Computed values

With HSE06 on r2SCAN geometries, we obtain for an O atom (neighbours In at 2.10 Å (which has 4 O), In at 2.11 Å (6 O), In at 2.15 Å (5 O); 3.28 Å from the defect) at an O vacancy (charge +1; the missing O was bonded to 1 In and 2 Zn; nearest metals Zn at 1.7 Å, In at 2.2 Å, Zn at 2.3 Å, Zn at 3.7 Å and In at 4.0 Å) in InGaZnO4 (amorphous, low density, 5.24 g/cm³) (remark: not checked against measurements; a learned potential made the glass; this form is never the stable one in HSE06) a ¹⁷O isotropic hfcc of -70.0 MHz, a ¹⁷O hyperfine principal value (smallest in magnitude) of -53.0 MHz, a ¹⁷O hyperfine coupling A_yy (intermediate-magnitude principal value) of -53.0 MHz and a principal ¹⁷O hyperfine coupling constant of largest magnitude of -105 MHz.